1. Cr2B (space group I4/mcm, #140), [001] axis strained uniaxially by +1%: DFT (PBEsol) R(589 nm) 59.78 %, index of refraction n for 589 nm light 3.679, k (589 nm) 3.834, index of refraction n for 193 nm light 1.272, k (193 nm) 2.379